## intermetallic Sc2Mg3Co2 in Cmmm, #65
r2SCAN results
average volume per atom: 19.4 Å³/atom